Relaxed structures from a DFT study of interstitial H in amorphous In-Sn-Zn oxide (In:Sn:Zn = 4:1:1)

They can include metastable forms and reference structures, such as a clean host or a free molecule. Learned potentials proposed many of the starting structures, and made any amorphous part.

A periodic cell (HIn40O90Sn10Zn10, charge +1), relaxed in r2SCAN:
151
Lattice="12.4676 0 0 0 12.4676 0 0 0 12.4676" pbc="T T T"
In 6.742 0.014 0.16
O 4.539 0.051 0.717
Sn 4.161 2.091 0.743
O 1.129 7.312 0.833
O 2.042 1.835 0.919
In 10.523 3.498 1.012
O 0.049 12.029 1.02
O 3.697 4.158 1.099
O 6.812 10.62 1.105
O 9.669 9.186 1.176
O 2.79 10.541 1.161
Sn 10.82 10.817 1.233
O 6.786 4.454 1.332
In 1.073 9.492 1.521
O 12.181 4.816 1.576
O 9.016 6.675 1.57
In 6.237 8.603 1.59
In 1.659 3.888 1.806
O 7.651 0.707 1.95
O 11.173 1.834 2.032
In 4.909 5.282 2.366
O 3.85 7.038 2.438
In 0.692 0.877 2.474
Zn 9.504 1.082 2.465
Zn 1.973 6.8 2.467
O 4.725 2.163 2.641
In 4.042 11.427 2.642
Sn 8.011 5.354 2.704
O 11.994 10.146 2.823
O 9.711 4.267 2.871
O 6.441 6.65 2.927
O 11.485 7.358 2.922
Sn 9.632 8.156 2.913
O 9.746 11.602 2.879
O 5.036 9.565 2.95
In 7.567 11.137 2.99
O 7.755 8.998 3.232
O 1.397 2.634 3.406
O 1.694 8.561 3.362
In 6.575 1.786 3.451
O 2.613 0.247 3.569
O 1.413 5.356 3.632
In 11.653 5.396 3.587
O 5.774 12.134 3.796
O 7.277 3.935 4.125
In 3.693 8.443 4.116
O 4.127 4.385 4.154
O 8.906 6.66 4.209
O 8.577 1.577 4.265
In 3.377 2.148 4.279
In 12.436 8.448 4.514
In 11.172 11.246 4.509
O 0.08 0.423 4.609
O 10.229 9.165 4.7
In 7.011 7.675 4.798
O 3.414 10.494 4.84
O 11.484 3.76 4.892
In 9.322 3.505 4.994
Zn 0.4 2.383 5.224
Sn 2.563 5.135 5.349
O 7.588 11.037 5.316
O 5.361 2.042 5.386
O 11.863 6.634 5.543
O 3.102 7.03 5.527
In 5.417 10.708 5.463
In 1.86 11.737 5.458
In 5.754 4.152 5.672
O 5.34 8.622 5.675
O 0.304 10.199 5.676
O 2.236 3.106 5.821
In 8.186 0.481 5.984
O 6.366 6.104 5.996
In 9.954 7.164 6.163
O 10.04 11.883 6.239
O 9.598 5.051 6.466
O 8.116 8.05 6.622
In 8.947 10.007 6.564
O 2.908 0.609 6.772
O 9.322 2.161 6.788
In 11.69 4.711 6.856
O 4.081 4.827 6.858
O 1.305 5.204 7.035
In 4.675 6.962 7.05
In 4.977 1.007 7.22
O 12.077 2.622 7.276
O 5.309 11.425 7.396
In 10.978 0.888 7.488
O 6.993 4.017 7.52
O 10.516 8.934 7.482
Zn 7.641 5.972 7.601
O 0.167 12.189 7.658
O 7.151 0.945 7.759
In 12.363 10.076 7.826
In 2.719 3.521 7.955
O 2.195 10.634 8.135
Sn 8.128 2.656 8.386
O 3.167 7.599 8.368
O 4.582 2.563 8.548
In 1.959 0.224 8.645
O 8.192 10.306 8.585
O 5.95 6.381 8.72
In 1.384 6.432 8.801
O 9.174 6.468 8.769
O 0.415 8.342 8.812
Zn 9.07 8.395 8.843
H 8.712 0.348 8.936
Zn 5.593 4.345 9.009
O 11.846 5.031 9.008
Sn 3.292 9.379 9.126
O 9.617 0.559 9.243
O 1.568 2.262 9.184
Zn 12.143 3.032 9.248
In 6.238 11.045 9.258
O 9.73 3.322 9.426
O 2.773 4.95 9.47
O 5.223 9.212 9.621
O 11.465 10.677 9.796
O 7.017 2.707 10.044
Sn 10.077 5.247 10.13
O 4.599 12.226 10.167
Zn 5.164 1.701 10.305
In 9.316 10.972 10.376
In 5.666 7.155 10.623
In 11.812 8.618 10.611
O 9.511 8.893 10.675
O 1.746 0.007 10.825
O 11.891 1.623 10.775
O 0.965 6.9 10.82
O 7.44 11.875 10.775
Zn 9.955 1.901 10.943
O 5.631 4.8 10.979
O 2.626 9.584 10.976
In 1.499 2.183 11.33
O 3.618 2.548 11.3
O 8.427 5.399 11.328
In 12.228 11.95 11.335
In 3.505 4.803 11.406
O 10.868 6.833 11.434
O 11.205 4.292 11.612
O 3.962 6.829 11.726
Zn 2.399 7.843 11.832
In 3.334 11.425 11.777
Sn 7.212 3.781 11.867
O 1.471 4.307 12.101
O 10.151 11.892 12.099
Sn 0.042 5.798 12.225
In 8.902 7.532 12.168
O 6.815 7.855 12.213
O 6.032 2.077 12.337
O 12.202 9.774 12.347
O 8.908 2.676 12.367

A periodic cell (HIn40O90Sn10Zn10, charge +1), relaxed in HSE06:
151
Lattice="12.4676 0 0 0 12.4676 0 0 0 12.4676" pbc="T T T"
In 6.741 0.01 0.167
O 4.543 0.049 0.715
Sn 4.171 2.086 0.742
O 1.123 7.306 0.832
O 2.055 1.83 0.907
In 10.523 3.51 1.02
O 0.017 12.059 1.016
O 3.696 4.144 1.103
O 6.849 10.631 1.119
O 9.686 9.188 1.196
O 2.744 10.592 1.167
Sn 10.831 10.813 1.24
O 6.789 4.465 1.328
In 1.077 9.482 1.532
O 12.196 4.819 1.573
O 8.981 6.701 1.575
In 6.284 8.625 1.58
In 1.66 3.871 1.786
O 7.646 0.708 1.96
O 11.167 1.857 2.041
In 4.904 5.277 2.368
In 0.693 0.876 2.464
Zn 9.505 1.083 2.48
Zn 1.942 6.791 2.483
O 3.817 6.992 2.463
O 4.736 2.155 2.636
In 4.043 11.418 2.637
Sn 8.001 5.362 2.702
O 12.01 10.162 2.822
O 9.707 4.294 2.865
O 6.432 6.645 2.928
O 11.469 7.35 2.939
Sn 9.627 8.158 2.916
O 4.988 9.534 2.866
O 9.758 11.604 2.883
In 7.586 11.144 2.998
O 7.75 9.006 3.239
O 1.408 2.625 3.385
O 1.684 8.556 3.372
In 6.567 1.766 3.46
O 2.633 0.254 3.567
O 1.409 5.334 3.647
In 11.666 5.396 3.589
O 5.78 12.101 3.795
O 7.286 3.951 4.133
In 3.7 8.43 4.093
O 4.132 4.377 4.157
O 8.892 6.673 4.201
O 8.556 1.592 4.278
In 3.38 2.162 4.261
In 12.425 8.457 4.514
In 11.181 11.244 4.513
O 0.097 0.408 4.591
O 10.237 9.17 4.684
In 7.007 7.666 4.795
O 3.434 10.486 4.817
O 11.48 3.765 4.888
In 9.319 3.52 4.993
Zn 0.402 2.387 5.207
Sn 2.568 5.128 5.347
O 7.594 11.05 5.332
O 5.351 2.048 5.38
In 1.879 11.727 5.416
O 11.861 6.652 5.543
O 3.124 7.014 5.511
In 5.423 10.706 5.473
O 5.343 8.626 5.643
In 5.757 4.16 5.669
O 0.313 10.205 5.682
O 2.242 3.104 5.815
In 8.196 0.49 5.99
O 6.349 6.114 6.005
In 9.953 7.17 6.135
O 10.041 11.891 6.229
O 9.622 5.066 6.446
O 8.129 8.055 6.601
In 8.94 10.015 6.576
O 2.897 0.566 6.772
O 9.319 2.173 6.79
O 4.078 4.822 6.85
In 11.692 4.709 6.852
O 1.303 5.207 7.031
In 4.659 6.958 7.046
In 4.965 1.01 7.204
O 12.063 2.616 7.274
O 5.337 11.445 7.392
In 10.961 0.891 7.492
O 6.996 4.031 7.52
O 10.514 8.948 7.464
Zn 7.622 5.999 7.617
O 7.149 0.975 7.736
O 0.121 12.176 7.706
In 12.361 10.068 7.842
In 2.727 3.527 7.953
O 2.185 10.626 8.184
O 3.147 7.618 8.346
Sn 8.12 2.665 8.378
O 4.577 2.55 8.536
In 1.924 0.216 8.629
O 8.196 10.308 8.593
O 5.924 6.39 8.728
In 1.382 6.435 8.802
O 9.165 6.463 8.786
O 0.388 8.336 8.837
Zn 9.114 8.394 8.844
H 8.709 0.36 8.954
Zn 5.607 4.339 9.016
O 11.834 5.025 9.002
Sn 3.29 9.372 9.145
O 9.614 0.568 9.245
O 1.586 2.256 9.175
Zn 12.168 3.036 9.238
In 6.235 11.036 9.267
O 9.706 3.338 9.421
O 2.763 4.946 9.467
O 5.218 9.21 9.597
O 11.459 10.666 9.825
O 7.018 2.717 10.039
Sn 10.077 5.246 10.131
O 4.617 12.208 10.197
Zn 5.163 1.691 10.302
In 9.311 10.96 10.39
In 5.665 7.15 10.63
In 11.812 8.623 10.641
O 9.514 8.885 10.687
O 1.736 -0.001 10.818
O 11.907 1.635 10.778
O 0.968 6.882 10.822
O 7.437 11.851 10.789
Zn 9.967 1.941 10.928
O 5.637 4.792 10.985
O 2.671 9.569 11.001
In 1.516 2.167 11.322
O 3.625 2.545 11.308
O 8.436 5.396 11.333
In 12.215 11.96 11.339
In 3.506 4.788 11.398
O 10.877 6.829 11.435
O 11.197 4.304 11.622
O 3.962 6.805 11.704
Zn 2.402 7.821 11.838
In 3.321 11.433 11.781
Sn 7.215 3.78 11.869
O 1.473 4.297 12.096
O 10.154 11.862 12.105
Sn 0.048 5.789 12.22
In 8.905 7.514 12.161
O 6.821 7.863 12.202
O 6.039 2.074 12.34
O 8.916 2.701 12.365
O 12.216 9.775 12.367

A periodic cell (HIn40O90Sn10Zn10, charge -1), relaxed in r2SCAN:
151
Lattice="12.4676 0 0 0 12.4676 0 0 0 12.4676" pbc="T T T"
O 6.006 2.097 0.055
In 6.586 12.443 0.083
O 4.391 0.06 0.783
Sn 4.112 2.087 0.818
O 1.195 7.35 0.786
O 1.977 1.921 0.937
In 10.582 3.535 1.004
O 2.87 10.278 0.976
O 0.108 11.971 1.027
O 9.649 9.214 1.143
O 6.625 10.619 1.118
O 3.729 4.14 1.188
Sn 10.821 10.828 1.183
O 6.822 4.398 1.437
In 1.06 9.477 1.493
O 12.236 4.854 1.592
O 8.954 6.737 1.565
In 6.246 8.55 1.57
O 7.587 0.654 1.934
In 1.676 3.906 1.879
O 11.165 1.82 1.992
Zn 9.462 1.087 2.407
Zn 1.953 6.771 2.432
In 0.65 0.883 2.457
In 4.965 5.143 2.544
O 3.824 6.832 2.565
In 4.016 11.275 2.551
Sn 8.055 5.372 2.74
O 4.663 2.091 2.76
O 11.969 10.129 2.793
O 9.716 11.597 2.811
O 9.764 4.304 2.87
O 11.456 7.36 2.886
Sn 9.609 8.194 2.895
O 4.963 9.413 2.897
O 6.445 6.627 2.977
In 7.48 11.146 2.966
O 7.727 9.021 3.229
O 2.464 0.024 3.336
O 1.687 8.525 3.34
In 6.596 1.813 3.417
O 1.417 2.588 3.472
In 11.656 5.41 3.605
O 1.439 5.323 3.673
O 5.663 12.039 3.772
In 3.692 8.322 4.133
O 8.632 1.587 4.211
O 7.319 3.961 4.164
O 8.928 6.693 4.213
In 3.282 1.93 4.346
O 4.216 4.199 4.309
In 12.403 8.473 4.453
In 11.104 11.298 4.474
O 0.047 0.434 4.591
O 10.204 9.202 4.657
In 7.022 7.643 4.835
O 3.37 10.339 4.822
O 11.48 3.789 4.93
In 9.329 3.485 5.055
Zn 0.357 2.367 5.304
In 1.836 11.642 5.301
Sn 2.618 5.044 5.386
O 7.44 11.086 5.389
O 11.864 6.665 5.525
In 5.303 10.704 5.509
O 5.954 1.863 5.573
O 3.162 6.932 5.568
O 0.246 10.217 5.606
O 5.352 8.58 5.685
In 5.879 4.017 5.848
O 2.2 3.08 5.932
O 3.289 0.585 5.977
In 7.928 0.592 5.964
O 6.481 6.013 6.072
In 9.967 7.23 6.17
O 9.931 11.952 6.153
O 9.603 5.107 6.487
In 8.919 10.086 6.526
O 8.132 8.12 6.597
O 9.14 2.118 6.817
O 4.145 4.787 6.906
In 11.719 4.764 6.901
O 1.35 5.257 7.096
In 4.764 6.898 7.078
In 4.879 0.945 7.313
O 11.944 2.63 7.275
O 10.512 9.018 7.432
In 10.839 0.88 7.509
Zn 7.78 5.777 7.649
O 4.999 11.124 7.607
O 0.134 12.282 7.552
O 7.112 3.858 7.721
In 12.413 10.11 7.761
O 6.957 0.674 7.936
O 2.138 10.706 7.901
In 2.748 3.626 8.082
O 3.309 7.819 8.288
Sn 8.16 2.311 8.621
O 4.628 2.648 8.579
O 8.257 10.332 8.551
In 1.805 0.284 8.658
H 3.546 0.521 8.698
O 0.307 8.305 8.684
O 6.012 6.351 8.765
O 9.166 6.517 8.842
In 1.544 6.614 8.764
Zn 9.062 8.448 8.823
Sn 3.626 9.707 8.769
O 11.81 5.05 9.026
Zn 5.713 4.339 9.11
O 1.471 2.391 9.191
O 9.589 0.736 9.254
Zn 12.003 3.037 9.271
In 6.429 11.183 9.29
O 9.718 3.331 9.511
O 2.876 5.12 9.526
O 5.416 9.293 9.631
O 11.579 10.767 9.728
O 7.004 2.584 10.216
Sn 10.075 5.242 10.167
In 9.444 11.14 10.211
Zn 5.12 1.752 10.341
In 11.805 8.645 10.529
In 5.666 7.309 10.571
O 9.591 8.995 10.635
O 2.764 9.715 10.614
O 4.978 12.248 10.568
O 1.789 0.072 10.846
O 0.993 7.029 10.778
O 11.939 1.659 10.876
O 7.614 11.835 10.88
Zn 9.967 1.779 11.011
O 5.677 4.785 11.068
In 1.495 2.288 11.337
O 3.616 2.596 11.349
O 8.472 5.368 11.422
O 10.893 6.868 11.442
In 12.304 11.978 11.358
In 3.582 4.895 11.492
O 11.288 4.343 11.635
Zn 2.473 8.047 11.634
O 4.003 6.951 11.739
In 3.371 11.398 11.717
Sn 7.235 3.75 11.963
O 1.554 4.415 12.129
In 8.949 7.598 12.132
O 10.243 11.952 12.053
Sn 0.112 5.875 12.205
O 6.866 7.873 12.186
O 12.208 9.774 12.293
O 8.954 2.661 12.436

A periodic cell (HIn40O90Sn10Zn10, charge -1), relaxed in HSE06:
151
Lattice="12.4676 0 0 0 12.4676 0 0 0 12.4676" pbc="T T T"
O 6.028 2.085 0.071
In 6.64 12.461 0.141
O 4.432 0.043 0.746
Sn 4.133 2.069 0.815
O 1.193 7.335 0.776
O 2.001 1.906 0.927
In 10.585 3.544 1.014
O 2.813 10.341 0.965
O 0.055 12.008 1.018
O 6.713 10.641 1.149
O 3.737 4.109 1.195
O 9.667 9.211 1.167
Sn 10.828 10.821 1.2
O 6.834 4.378 1.456
In 1.061 9.454 1.495
O 12.26 4.852 1.589
O 8.913 6.771 1.572
In 6.314 8.586 1.56
In 1.685 3.882 1.867
O 7.599 0.68 1.994
O 11.182 1.853 2.014
In 0.661 0.874 2.448
Zn 1.921 6.751 2.443
Zn 9.498 1.089 2.461
In 4.962 5.136 2.543
In 4.024 11.259 2.522
O 3.787 6.773 2.588
Sn 8.054 5.384 2.738
O 4.694 2.047 2.753
O 4.892 9.357 2.771
O 11.994 10.146 2.795
O 9.734 11.598 2.834
O 9.768 4.339 2.858
O 11.442 7.353 2.901
Sn 9.606 8.197 2.904
O 6.44 6.612 2.983
In 7.496 11.165 3.013
O 7.725 9.028 3.247
O 2.473 0.007 3.3
O 1.673 8.506 3.338
In 6.642 1.916 3.41
O 1.443 2.568 3.457
In 11.669 5.41 3.604
O 1.436 5.29 3.685
O 5.644 11.947 3.776
In 3.698 8.3 4.099
O 8.655 1.63 4.236
O 7.338 3.981 4.177
O 8.919 6.701 4.207
In 3.299 1.927 4.321
O 4.231 4.174 4.309
In 12.399 8.483 4.451
In 11.119 11.294 4.493
O 0.071 0.419 4.582
O 10.22 9.202 4.646
In 7.024 7.63 4.835
O 3.371 10.301 4.803
O 11.482 3.802 4.933
In 9.341 3.51 5.08
In 1.86 11.627 5.233
Zn 0.365 2.37 5.297
Sn 2.628 5.031 5.381
O 7.445 11.113 5.415
O 11.861 6.685 5.524
O 3.189 6.907 5.543
In 5.293 10.69 5.509
O 5.981 1.876 5.551
O 5.355 8.574 5.642
O 0.262 10.222 5.616
O 3.324 0.564 5.91
O 2.208 3.081 5.93
In 5.881 4.024 5.862
In 7.923 0.617 5.962
O 6.477 6.019 6.089
In 9.969 7.253 6.143
O 9.934 11.959 6.153
O 9.623 5.133 6.482
O 8.146 8.14 6.574
In 8.908 10.109 6.555
O 9.127 2.126 6.833
O 4.143 4.785 6.897
In 11.723 4.772 6.902
O 1.349 5.266 7.094
In 4.753 6.897 7.069
In 4.871 0.942 7.284
O 11.923 2.627 7.274
O 10.507 9.033 7.425
In 10.813 0.884 7.528
O 4.987 11.123 7.588
O 0.085 12.273 7.618
O 7.109 3.865 7.729
Zn 7.77 5.79 7.67
In 12.408 10.113 7.78
O 6.94 0.691 7.92
O 2.125 10.709 7.95
In 2.754 3.625 8.08
O 3.296 7.84 8.252
H 3.486 0.572 8.609
Sn 8.14 2.312 8.624
O 4.624 2.64 8.553
O 8.248 10.343 8.574
In 1.77 0.279 8.674
O 0.298 8.316 8.716
O 5.979 6.358 8.777
In 1.554 6.627 8.759
Zn 9.098 8.449 8.829
Sn 3.617 9.712 8.777
O 9.146 6.513 8.875
O 11.78 5.041 9.021
Zn 5.71 4.339 9.12
O 1.479 2.402 9.201
O 9.563 0.745 9.263
Zn 12.028 3.049 9.262
In 6.405 11.185 9.286
O 9.683 3.344 9.517
O 2.875 5.116 9.517
O 5.411 9.291 9.6
O 11.55 10.759 9.762
O 6.998 2.577 10.22
Sn 10.068 5.24 10.176
In 9.409 11.138 10.246
Zn 5.115 1.73 10.32
O 4.896 12.23 10.464
In 5.66 7.34 10.566
In 11.8 8.654 10.557
O 2.801 9.693 10.629
O 9.587 8.988 10.65
O 1.759 0.061 10.844
O 0.995 7.003 10.771
O 11.944 1.669 10.88
O 7.563 11.83 10.894
Zn 9.971 1.837 10.984
O 5.68 4.754 11.084
In 1.51 2.271 11.337
O 3.63 2.578 11.357
O 8.479 5.36 11.44
O 10.902 6.865 11.447
In 12.265 11.992 11.364
In 3.588 4.875 11.479
O 11.282 4.353 11.647
Zn 2.476 8.019 11.629
O 4.008 6.923 11.71
In 3.358 11.405 11.697
Sn 7.238 3.742 11.969
O 1.564 4.401 12.126
In 8.955 7.587 12.131
O 10.217 11.915 12.072
Sn 0.123 5.861 12.196
O 6.875 7.893 12.17
O 12.21 9.771 12.316
O 8.961 2.681 12.44

A periodic cell (HIn40O90Sn10Zn10, charge -1), relaxed in r2SCAN:
151
Lattice="12.4676 0 0 0 12.4676 0 0 0 12.4676" pbc="T T T"
In 6.73 12.459 0.248
O 4.501 0.004 0.638
Sn 4.184 2.048 0.691
O 2.076 1.83 0.9
O 1.115 7.253 0.888
In 10.534 3.501 1.013
O 0.034 12.068 1.024
O 3.719 4.135 1.051
O 9.644 9.226 1.212
O 6.785 10.606 1.194
Sn 10.8 10.857 1.235
O 6.811 4.471 1.312
O 2.692 10.543 1.347
In 1.009 9.395 1.548
O 12.199 4.806 1.583
O 9 6.718 1.557
In 6.234 8.582 1.611
In 1.684 3.887 1.777
O 7.647 0.732 1.971
O 11.18 1.845 2.03
In 4.911 5.288 2.329
O 3.858 7.046 2.443
In 0.704 0.886 2.485
Zn 9.504 1.098 2.451
Zn 2.002 6.778 2.522
O 4.745 2.172 2.58
Sn 8.014 5.389 2.706
In 4.047 11.428 2.743
O 11.974 10.161 2.824
O 9.726 4.309 2.857
O 6.429 6.666 2.924
O 11.482 7.368 2.913
Sn 9.623 8.163 2.934
O 5.005 9.54 2.932
O 9.739 11.624 2.902
In 7.532 11.124 3.065
O 7.747 8.99 3.257
O 1.384 2.666 3.385
O 1.69 8.533 3.394
In 6.559 1.795 3.482
O 2.618 0.307 3.593
In 11.668 5.409 3.588
O 1.408 5.359 3.668
O 5.771 12.166 3.801
O 7.284 3.993 4.128
O 4.116 4.424 4.124
O 8.611 1.672 4.199
In 3.387 2.221 4.227
O 8.89 6.672 4.216
In 3.702 8.498 4.168
In 12.433 8.449 4.529
In 11.178 11.243 4.527
O 0.077 0.441 4.593
O 10.238 9.153 4.704
In 6.964 7.737 4.826
O 3.395 10.546 4.836
O 11.496 3.789 4.899
In 9.326 3.572 5.002
O 5.306 2.133 5.317
Zn 0.399 2.4 5.254
O 7.627 11.076 5.293
Sn 2.583 5.171 5.368
In 1.831 11.784 5.486
O 11.863 6.663 5.552
O 3.12 7.075 5.556
In 5.77 4.187 5.7
O 0.309 10.198 5.667
O 2.245 3.11 5.812
O 5.334 8.748 5.754
In 5.329 10.91 5.765
In 8.362 0.505 5.868
O 6.326 6.161 6.009
In 9.963 7.229 6.174
O 10.111 11.861 6.285
O 9.63 5.118 6.47
O 8.108 8.075 6.614
In 8.886 10.047 6.6
O 9.5 2.188 6.704
O 4.068 4.879 6.846
O 2.926 0.547 6.87
In 11.702 4.728 6.869
O 1.31 5.23 7.023
In 5.023 0.949 7.134
In 4.66 7.029 7.139
O 12.14 2.65 7.301
O 7.195 1.126 7.411
O 7.169 3.989 7.443
O 10.482 9.016 7.483
In 11.018 0.894 7.61
Zn 7.69 5.955 7.57
O 0.222 12.197 7.571
In 12.394 10.067 7.823
In 2.736 3.498 7.939
O 2.104 10.509 8.203
Sn 8.311 2.561 8.342
O 4.635 2.646 8.419
O 3.11 7.66 8.437
O 8.101 10.301 8.614
In 1.963 0.118 8.699
O 5.984 6.259 8.708
H 6.626 0.548 8.816
In 1.359 6.448 8.812
O 9.191 6.546 8.766
O 0.238 8.264 8.802
Zn 5.74 4.284 8.917
Zn 9.11 8.461 8.898
O 11.881 5.092 9.02
O 5.756 0.286 9.192
O 9.575 0.771 9.225
O 1.605 2.206 9.18
Zn 12.182 3.088 9.259
O 9.82 3.432 9.381
Sn 3.285 9.408 9.36
O 2.702 4.916 9.471
O 5.292 8.849 9.546
In 6.203 10.706 9.652
O 11.504 10.792 9.77
O 7.142 2.8 9.973
Sn 10.08 5.322 10.125
O 4.107 11.146 10.118
Zn 5.29 1.911 10.226
In 9.345 11.193 10.218
In 5.758 6.995 10.648
In 11.831 8.684 10.641
O 9.565 9.046 10.687
O 11.926 1.714 10.823
O 0.962 6.866 10.849
O 1.721 0.002 10.881
Zn 9.954 1.936 10.856
O 5.642 4.723 10.965
O 7.445 11.622 11.005
O 2.325 9.4 11.123
O 3.663 2.484 11.235
In 1.525 2.185 11.314
O 8.4 5.458 11.294
In 3.512 4.754 11.361
In 12.18 12.047 11.359
O 10.855 6.892 11.452
O 11.172 4.349 11.627
O 4.034 6.74 11.781
Sn 7.267 3.796 11.853
Zn 2.434 7.669 11.91
In 3.108 11.263 11.942
O 1.47 4.291 12.094
O 10.146 11.94 12.091
Sn 0.022 5.797 12.235
In 8.935 7.671 12.179
O 6.835 7.889 12.207
O 6.067 2.054 12.268
O 8.944 2.696 12.337
O 12.154 9.786 12.4

A periodic cell (HIn40O90Sn10Zn10, charge -1), relaxed in HSE06:
151
Lattice="12.4676 0 0 0 12.4676 0 0 0 12.4676" pbc="T T T"
In 6.735 12.457 0.266
O 4.509 0.002 0.634
Sn 4.196 2.042 0.687
O 2.091 1.821 0.884
O 1.105 7.247 0.884
In 10.532 3.514 1.02
O 0.003 12.097 1.021
O 3.719 4.12 1.053
O 9.666 9.223 1.229
O 6.841 10.614 1.208
Sn 10.813 10.851 1.242
O 6.814 4.48 1.315
O 2.634 10.602 1.346
O 12.218 4.805 1.578
O 8.97 6.741 1.568
In 6.292 8.602 1.601
In 1.012 9.385 1.56
In 1.685 3.862 1.75
O 7.65 0.736 1.982
O 11.176 1.871 2.041
In 4.908 5.277 2.335
In 0.708 0.883 2.478
Zn 9.509 1.105 2.477
Zn 1.959 6.764 2.535
O 3.817 6.985 2.477
O 4.752 2.167 2.573
Sn 8.006 5.397 2.709
In 4.043 11.413 2.725
O 9.724 4.336 2.85
O 4.94 9.501 2.817
O 11.989 10.175 2.827
O 6.421 6.666 2.922
O 11.47 7.356 2.933
Sn 9.623 8.163 2.939
O 9.758 11.629 2.905
In 7.567 11.131 3.073
O 7.747 8.995 3.268
O 1.398 2.656 3.362
O 1.677 8.525 3.4
In 6.544 1.762 3.488
O 2.64 0.315 3.586
In 11.678 5.404 3.59
O 1.4 5.339 3.692
O 5.777 12.127 3.776
O 7.301 4.02 4.144
O 4.122 4.414 4.131
In 3.712 8.474 4.133
O 8.583 1.684 4.216
In 3.39 2.233 4.215
O 8.878 6.686 4.212
In 12.425 8.458 4.533
In 11.188 11.242 4.535
O 0.098 0.426 4.579
O 10.251 9.157 4.69
In 6.967 7.727 4.826
O 3.404 10.526 4.786
O 11.488 3.795 4.899
In 9.32 3.588 5.007
Zn 0.402 2.405 5.245
O 5.307 2.136 5.307
O 7.644 11.09 5.299
Sn 2.588 5.168 5.367
In 1.857 11.768 5.432
O 3.142 7.064 5.545
O 11.86 6.683 5.558
In 5.777 4.192 5.698
O 5.338 8.758 5.705
O 0.319 10.206 5.678
In 5.325 10.912 5.736
O 2.249 3.117 5.807
In 8.353 0.517 5.88
O 6.315 6.171 6.022
In 9.961 7.238 6.151
O 10.103 11.878 6.27
O 9.65 5.136 6.458
O 8.123 8.089 6.597
In 8.883 10.061 6.617
O 9.479 2.203 6.71
O 4.07 4.875 6.837
O 2.889 0.516 6.851
In 11.706 4.733 6.868
O 1.311 5.24 7.024
In 5 0.927 7.111
In 4.646 7.024 7.133
O 12.118 2.649 7.3
O 7.188 1.141 7.414
O 7.166 4.001 7.45
O 10.484 9.03 7.47
In 10.986 0.906 7.617
Zn 7.675 5.972 7.59
O 0.155 12.185 7.638
In 12.396 10.063 7.846
In 2.75 3.509 7.936
Sn 8.295 2.568 8.346
O 2.096 10.518 8.254
O 4.63 2.627 8.399
O 3.11 7.69 8.427
O 8.112 10.306 8.63
In 1.917 0.128 8.675
O 5.958 6.27 8.717
H 6.606 0.53 8.752
In 1.37 6.461 8.814
O 9.178 6.541 8.791
O 0.226 8.27 8.835
Zn 5.742 4.282 8.922
Zn 9.144 8.461 8.899
O 11.868 5.088 9.016
O 5.753 0.261 9.16
O 9.568 0.778 9.231
O 1.62 2.213 9.171
Zn 12.202 3.095 9.251
O 9.794 3.445 9.38
Sn 3.297 9.421 9.379
O 2.715 4.921 9.464
O 5.297 8.861 9.548
In 6.211 10.708 9.675
O 11.49 10.776 9.809
O 7.135 2.807 9.974
Sn 10.081 5.319 10.129
Zn 5.303 1.89 10.208
O 4.133 11.129 10.163
In 9.34 11.186 10.242
In 5.743 7.005 10.651
In 11.819 8.691 10.667
O 9.563 9.031 10.702
O 11.941 1.721 10.82
Zn 9.961 1.966 10.844
O 0.971 6.84 10.848
O 1.71 12.463 10.868
O 5.651 4.723 10.971
O 7.442 11.627 11.021
O 2.363 9.387 11.14
O 3.677 2.477 11.236
In 1.545 2.168 11.302
O 8.418 5.447 11.31
In 3.519 4.739 11.353
In 12.168 12.061 11.361
O 10.867 6.885 11.456
O 11.171 4.356 11.637
O 4.031 6.718 11.765
Sn 7.268 3.799 11.858
Zn 2.432 7.651 11.912
In 3.095 11.269 11.943
O 1.476 4.274 12.083
O 10.15 11.915 12.102
Sn 0.031 5.784 12.227
In 8.941 7.652 12.178
O 6.844 7.887 12.198
O 6.074 2.05 12.274
O 8.948 2.718 12.336
O 12.166 9.78 12.421
